a mean-field microkinetic model on RPBE//rev-vdW-DF2 (worse than guessing on published processes) run on thermal ALD of Ir on Ir(111) from IrCl(CO)3, then CH3CH2I, then H2, doses: 10 Pa for 2 s then 100 Pa for 10 s then 100 Pa for 10 s, with 5 s purges (remark: this model missed its lab check; the model has no sink for the precursor's carbon, so any that stays limits growth; no growth of Ir; that may be false, as this functional puts deposition too far uphill) finished: net Ir growth per cycle (100 °C) = 0.00 atoms/nm²